Computed values

At the the study of adsorption in BEEF-vdW (on RPBE's structures) level, TiTaC2(10-14) surface in R-3m shows a spread of the adsorption energy of H over BEEF-vdW's ensemble of 0.10 eV, a spread of the adsorption energy of OH over BEEF-vdW's ensemble of 0.31 eV and a spread of the adsorption energy of H less that of OH over BEEF-vdW's ensemble of 0.35 eV.

According to the study of adsorption in BEEF-vdW (on RPBE's structures), the (10-14) surface of HfNbC2 in R-3m has a spread of the adsorption energy of H over BEEF-vdW's ensemble of 0.11 eV, a spread of the adsorption energy of N over BEEF-vdW's ensemble of 0.15 eV and a spread of the adsorption energy of H less that of N over BEEF-vdW's ensemble of 0.08 eV.

According to the study of adsorption in BEEF-vdW (on RPBE's structures), HfTaB3(131) surface in Cmcm has a spread of the adsorption energy of H over BEEF-vdW's ensemble of 0.07 eV.

At the the study of adsorption in BEEF-vdW (on RPBE's structures) level, stannite-type Cu2HgSnTe4(001) surface shows a spread of the adsorption energy of H over BEEF-vdW's ensemble of 0.14 eV, a spread of the adsorption energy of S over BEEF-vdW's ensemble of 0.09 eV and a spread of the adsorption energy of H less that of S over BEEF-vdW's ensemble of 0.10 eV.

At the the study of adsorption in BEEF-vdW (on RPBE's structures) level, the (201) surface of Th2Au2Hg in P4/mbm shows a spread of the adsorption energy of H over BEEF-vdW's ensemble of 0.12 eV, a spread of the adsorption energy of CO over BEEF-vdW's ensemble of 0.27 eV and a spread of the adsorption energy of H less that of CO over BEEF-vdW's ensemble of 0.19 eV.

According to the study of adsorption in BEEF-vdW (on RPBE's structures), the (001) surface of ZrPd5Si in P4/mmm (slab: large) has a spread of the adsorption energy of H over BEEF-vdW's ensemble of 0.07 eV, a spread of the adsorption energy of S over BEEF-vdW's ensemble of 0.20 eV and a spread of the adsorption energy of H less that of S over BEEF-vdW's ensemble of 0.22 eV.

According to the study of adsorption in BEEF-vdW (on RPBE's structures), the (131) surface of PrCuGa2 in Cmcm (slab: large) has a spread of the adsorption energy of H over BEEF-vdW's ensemble of 0.06 eV, a spread of the adsorption energy of S over BEEF-vdW's ensemble of 0.18 eV and a spread of the adsorption energy of H less that of S over BEEF-vdW's ensemble of 0.15 eV.

At the the study of adsorption in BEEF-vdW (on RPBE's structures) level, rock-salt ZrC(100) surface in Fm-3m shows a spread of the adsorption energy of H over BEEF-vdW's ensemble of 0.11 eV.

According to the study of adsorption in BEEF-vdW (on RPBE's structures), the (131) surface of TaNb5C6 in C2/m has a spread of the adsorption energy of H over BEEF-vdW's ensemble of 0.16 eV, a spread of the adsorption energy of N over BEEF-vdW's ensemble of 0.15 eV and a spread of the adsorption energy of H less that of N over BEEF-vdW's ensemble of 0.19 eV.

At the the study of adsorption in BEEF-vdW (on RPBE's structures) level, AlB2(0001) surface in P6/mmm shows a spread of the adsorption energy of H over BEEF-vdW's ensemble of 0.09 eV.

According to the study of adsorption in BEEF-vdW (on RPBE's structures), BiCuOS(102) surface in P4/nmm (slab: large) has a spread of the adsorption energy of H over BEEF-vdW's ensemble of 0.24 eV, a spread of the adsorption energy of CH3 over BEEF-vdW's ensemble of 0.21 eV and a spread of the adsorption energy of H less that of CH3 over BEEF-vdW's ensemble of 0.37 eV.

At the the study of adsorption in BEEF-vdW (on RPBE's structures) level, Sc5Ir4Ge10(110) surface in P4/mbm shows a spread of the adsorption energy of H over BEEF-vdW's ensemble of 0.08 eV, a spread of the adsorption energy of CO over BEEF-vdW's ensemble of 0.18 eV and a spread of the adsorption energy of H less that of CO over BEEF-vdW's ensemble of 0.16 eV.

According to the study of adsorption in BEEF-vdW (on RPBE's structures), Ru7IrO16(010) surface in Immm has a spread of the adsorption energy of H over BEEF-vdW's ensemble of 0.16 eV.

According to the study of adsorption in BEEF-vdW (on RPBE's structures), Pd20Te7(01-12) surface in R-3 has a spread of the adsorption energy of H over BEEF-vdW's ensemble of 0.09 eV, a spread of the adsorption energy of S over BEEF-vdW's ensemble of 0.22 eV and a spread of the adsorption energy of H less that of S over BEEF-vdW's ensemble of 0.15 eV.

According to the study of adsorption in BEEF-vdW (on RPBE's structures), Au6CdIn(001) surface in Amm2 has a spread of the adsorption energy of H over BEEF-vdW's ensemble of 0.22 eV, a spread of the adsorption energy of O over BEEF-vdW's ensemble of 0.29 eV and a spread of the adsorption energy of H less that of O over BEEF-vdW's ensemble of 0.34 eV.

At the the study of adsorption in BEEF-vdW (on RPBE's structures) level, Cr3Si-type Zr3Hg(211) surface shows a spread of the adsorption energy of H over BEEF-vdW's ensemble of 0.08 eV.

According to the study of adsorption in BEEF-vdW (on RPBE's structures), the (20-21) surface of HfZr3 in P63/mmc has a spread of the adsorption energy of H over BEEF-vdW's ensemble of 0.07 eV.

According to the study of adsorption in BEEF-vdW (on RPBE's structures), the (100) surface of A15 Nb3Os in Pm-3n has a spread of the adsorption energy of H over BEEF-vdW's ensemble of 0.05 eV.

According to the study of adsorption in BEEF-vdW (on RPBE's structures), Ba3BiO(110) surface in Pm-3m has a spread of the adsorption energy of H over BEEF-vdW's ensemble of 0.15 eV.

According to the study of adsorption in BEEF-vdW (on RPBE's structures), Zr2IrZn(10-1) surface in P2_1/m has a spread of the adsorption energy of H over BEEF-vdW's ensemble of 0.08 eV.

At the the study of adsorption in BEEF-vdW (on RPBE's structures) level, L21 Co2FeSi(110) surface shows a spread of the adsorption energy of H over BEEF-vdW's ensemble of 0.07 eV, a spread of the adsorption energy of S over BEEF-vdW's ensemble of 0.16 eV and a spread of the adsorption energy of H less that of S over BEEF-vdW's ensemble of 0.14 eV.

According to the study of adsorption in BEEF-vdW (on RPBE's structures), Ti3CN2(10-12) surface in P-3m1 (slab: large) has a spread of the adsorption energy of H over BEEF-vdW's ensemble of 0.11 eV.

At the the study of adsorption in BEEF-vdW (on RPBE's structures) level, the (010) surface of Mn5Ge in Cmmm shows a spread of the adsorption energy of H over BEEF-vdW's ensemble of 0.39 eV, a spread of the adsorption energy of CH3 over BEEF-vdW's ensemble of 0.16 eV and a spread of the adsorption energy of H less that of CH3 over BEEF-vdW's ensemble of 0.39 eV.

According to the study of adsorption in BEEF-vdW (on RPBE's structures), Zr3Al(100) surface in Pm-3m has a spread of the adsorption energy of H over BEEF-vdW's ensemble of 0.08 eV.